{"formula": "4H-SiC", "case": "O–C complex (O_C–C_Si), in its lowest form at each charge", "xc": "DD-r2SCAN", "remark": "not checked against measurements", "transition level above valence band (+2/+1) [eV]": 1.36, "pressure coefficient of the transition level's height above the valence band (+2/+1) [meV/GPa]": 5, "pressure coefficient of the transition level's depth below the conduction band (+2/+1) [meV/GPa]": -2}
{"formula": "InP", "case": "Ru interstitial (Ru_i)", "xc": "r2SCAN+rVV10 with HSE06 band edges", "remark": "a lower state may be missing; less sure for a partly filled d or f shell; a charge may not be stable", "transition level above valence band (+2/+1) [eV]": 0.22, "transition level below conduction band (+2/+1) [eV]": 1.20}
{"formula": "free-standing 2H-WSe2 monolayer with Mg at the W site", "xc": "r2SCAN+rVV10 with spin–orbit coupling", "remark": "such values missed their lab check", "transition level above valence band (+1/0) [eV]": -0.22, "transition level below conduction band (+1/0) [eV]": 1.63, "transition level relative to the vacuum level (+1/0) [eV]": -5.31, "transition level above valence band (0/-1) [eV]": 0.63, "transition level below conduction band (0/-1) [eV]": 0.79, "transition level relative to the vacuum level (0/-1) [eV]": -4.46}
{"formula": "cubic SrTiO3", "case": "O-site H (H_O)", "xc": "HSE06 + a hydrogenic model with r2SCAN's band mass", "remark": "the host's gap is unsure; this method missed its lab check", "transition level above valence band (+1/0) [eV]": 3.33, "transition level below conduction band (+1/0) [eV]": 0.00}